Computed values

Within r2SCAN meta-GGA, Sc₄Be₃Ge₄ (Pmm2) is found to have a V/N of 16.5 Å³/atom.

Na₃AsF₆ (C2/m) was studied in r2SCAN meta-GGA (remark: without LO-TO splitting), where its top zone-centre optical mode equals 675 cm⁻¹.

NaFeTc2O6 (R3) was studied in r2SCAN+U, where its ρ_calc equals 5.64 g cm⁻³ and its ΔE vs. competing phases equals 34 meV/atom.

Within HSEsol, Cs₂KI₃ (C2/m) is found to have a magnetization M of 0.00 Bohr magnetons per atom.

potassium hexabromoplatinate(IV) (P2₁/c) was studied in GGA-PBE, where its ρ_calc equals 4.18 g cm⁻³, its ΔE vs. competing phases equals -75 meV/atom and its cohesive energy per atom equals 2.74 eV/atom. Experiment gives K2PtBr6 (Fm-3m) a density of 4.66 g/cm³.

Within r2SCAN+U+rVV10, InCrF5 (C2/c) is found to have a V/N of 14.3 Å³/atom.

TiV₃O₆ (R3) was studied in r2SCAN+U, where its ρ_calc equals 4.80 g cm⁻³ and its ΔE vs. competing phases equals -3 meV/atom.

Within AFQMC on cohesion (with the RPA's size correction), KSnAs (P6₃mc) is found to have an auxiliary-field QMC cohesive energy E_coh of 2.89 eV/atom and a proportion of the cohesion energy arising from correlation effects of 53 %.

Na₂VP₂ (P4̄m2) was studied in r2SCAN meta-GGA, where its formation enthalpy equals -0.43 eV/atom.

Within r2SCAN meta-GGA, Li₃CrMnP₂ (Pccm) is found to have a site magnetic moment (max.) of 3.75 Bohr magnetons and a Js of 0.00 T.

Within G₀W₀@r2SCAN (with r2SCAN's spin-orbit coupling added), CaHgO₂ (R3̄m) is found to have a minimum vertical band gap from one-shot GW with spin-orbit coupling of 4.79 eV and a smallest vertical gap minus band gap by single-shot GW including spin-orbit effects of 0.48 eV.

Rb₄BaS₃ (Imm2) was studied in r2SCAN meta-GGA, where its formation enthalpy equals -1.43 eV/atom.